Simulation summary

* bare Rh(111), ordered monolayer of the phosphonic acid C11H25O3P (R-PO(OH)2 → RPO3H* + ½ H2, R = undecyl): BEEF-vdW on rev-vdW-DF2 geometries (remark: not checked against measurements; a small difference, which magnifies errors) reaction energy per additional molecule as coverage goes from 3.22 to 4.02 nm⁻² (negative if favourable) -1.5 eV, reaction energy per additional molecule as coverage goes from 4.02 to 4.60 nm⁻² (negative if favourable) -1.5 eV